First-principles data

r2SCAN run on Be1 Ca1 H1 Sb1 (P3m1) finished: formation energy = -0.7 eV/atom
rSCAN run on ordered MoSe0.25Te1.75 (P3m1) (remark: doubtful: it includes the strain energy of another functional's geometry) finished: formation energy = -0.4 eV/atom
rev-vdW-DF2 run on Cl3 O1 W1 (C2/m) finished: formation energy = -1.4 eV/atom [lab value: Cl3 O1 W1 (phase not stated): formation enthalpy = -694.1 kJ/mol (single crystal)]
r2SCAN+rVV10 run on Al3 Ga4 N4 P3 (Imm2) finished: formation energy = -0.6 eV/atom